{"compound": "ordered YTe0.75S0.25", "space_group": "Cmmm", "method": "r2SCAN+rVV10", "density of states at the Fermi energy [per eV per atom]": 0.37}
{"compound": "YIrPtGe2", "space_group": "P4/nmm", "method": "DFT (r2SCAN)", "bare intraband plasma frequency ħω_p [eV]": 4.23, "minimum unscreened plasma energy over polarizations [eV]": 2.75, "lowest plasmon energy [eV]": 18.40, "localized surface plasmon resonance quality factor −ε1/ε2 at 633 nm": 0.12, "solar-weighted absorptance of an optically thick sample [%]": 46, "visible light transmission (VLT) through a 10 nm film [%]": 32}
{"compound": "TiCrAl6", "space_group": "P4/mmm", "method": "DFT (r2SCAN)", "G-modulus [GPa]": 93.2, "modulus of elasticity [GPa]": 218, "Poisson's coefficient ν": 0.17, "mass density [g/cc]": 3.59, "hydrostatic bulk modulus [GPa]": 110, "universal anisotropy index A^U": 0.37}
{"compound": "BaThBr6", "space_group": "Pmma", "method": "r2SCAN+rVV10", "mh* (∥ b) [m_e]": 2.2, "hole effective mass along the a axis [m_e]": 5.7, "hole effective mass along the c axis [m_e]": 7.6}
{"compound": "YZnGa", "space_group": "P6_3/mmc", "method": "DFT (r2SCAN)", "mean atomic volume [Å³/atom]": 20.1}
{"compound": "K2UTe2Se", "space_group": "C2/m", "method": "r2SCAN+rVV10", "average QTAIM charge of K [e]": 0.79, "average QTAIM charge of U [e]": 1.85, "average QTAIM charge of Te [e]": -1.12, "average QTAIM charge of Se [e]": -1.19}
{"compound": "LiAgOsBr6", "space_group": "P-31c", "method": "r2SCAN+rVV10", "magnetic moment [μB/atom]": 0.00}
{"compound": "La5Si3C", "space_group": "P6_3/mcm", "method": "DFT (r2SCAN)", "density of states at the Fermi energy [per eV per atom]": 0.96}
{"compound": "CaLa4Ga5", "space_group": "P4/mmm", "method": "DFT (r2SCAN)", "absorption cross section per particle volume (C_abs/V) for a small sphere immersed in water, 400 to 700 nm [μm²/μm³]": 16, "absorption cross section per particle volume (C_abs/V) for a small sphere immersed in water, 700 to 1350 nm [μm²/μm³]": 3.8}
{"compound": "La2ZnSi3", "space_group": "Fmmm", "method": "DFT (r2SCAN)", "La 5d partial density of states at the Fermi level per eV per La atom": 0.29, "La 4f partial density of states at the Fermi level per eV per La atom": 0.077, "Zn 3d partial density of states at the Fermi level per eV per Zn atom": 0.007, "Si 3p partial density of states at the Fermi level per eV per Si atom": 0.10}
{"compound": "LaYRh2Ge4", "space_group": "Immm", "method": "DFT (r2SCAN)", "wavelength of the dip in reflectivity [nm]": 600, "R at the reflectance dip [%]": 44}
{"compound": "double perovskite Ba2ScSbO6", "method": "DFT (r2SCAN)", "B/G": 1.53, "longitudinal elastic wave velocity (vl) [km/s]": 6.70, "vt [km/s]": 3.96, "mean acoustic wave velocity [km/s]": 4.38, "Debye temperature θD [K]": 543, "minimum lattice thermal conductivity [W m⁻¹ K⁻¹]": 1.4}
{"compound": "Ti3Co2In", "space_group": "P4/mmm", "method": "DFT (r2SCAN)", "avg. Bader vol. (Ti) [Å3]": 11.1, "avg. Bader vol. (Co) [Å3]": 17.0, "avg. Bader vol. (In) [Å3]": 24.1}
{"compound": "Y3ScS6", "space_group": "Pnnm", "method": "DFT (r2SCAN)", "mean atomic volume [Å³/atom]": 21.0}
{"compound": "CsOsWO6", "space_group": "Imma", "method": "DFT (r2SCAN)", "heat of formation [eV/atom]": -1.91}
{"compound": "La4Bi3Se", "space_group": "P2/c", "method": "r2SCAN+rVV10", "Vzz(Se) [×10²¹ V/m²]": 0.97, "asymmetry parameter η of the Se EFG tensor": 0.88}
{"compound": "chalcopyrite-type LiPN2", "method": "DFT (r2SCAN)", "VB1–VB2 splitting [eV]": 0.39}
{"compound": "Ca2Ga3Al", "space_group": "Fmmm", "method": "DFT (r2SCAN)", "density of states at the Fermi energy [per eV per atom]": 0.46}
{"compound": "CaN", "space_group": "C2/m", "method": "DFT (r2SCAN)", "single-crystal elastic constant C46 [GPa]": -3.3}
{"compound": "SrMg5In7", "space_group": "Imm2", "method": "DFT (r2SCAN)", "Sr 4d partial density of states at the Fermi level per eV per Sr atom": 0.36, "In 5s partial density of states at the Fermi level per eV per In atom": 0.11, "In 5p partial density of states at the Fermi level per eV per In atom": 0.37}
{"compound": "HfVSi2O7", "space_group": "C2", "method": "r2SCAN+U", "E_hull [meV atom⁻¹]": 48, "mass density [g/cc]": 5.15, "formation enthalpy with spin-orbit coupling [eV/atom]": -3.143}
{"compound": "Mg3Ga2Sn2", "space_group": "C2/m", "method": "DFT (r2SCAN)", "electron occupation of the 5p subshell per tin atom": 3.5, "EF-referenced center of mass of the occupied Sn 5p partial DOS [eV]": -2.51}
{"compound": "SrCu4In2", "space_group": "I4/mcm", "method": "DFT (r2SCAN)", "CIELAB lightness L*": 78, "a*": -4, "yellowness (b*)": 0.00, "CIE 1976 a,b chroma": 4}
{"compound": "CsKGa2H8", "space_group": "R-3", "method": "DFT (r2SCAN)", "E_hull [meV atom⁻¹]": 14, "E_coh per atom [eV/atom]": 2.41, "mass density [g/cc]": 2.40}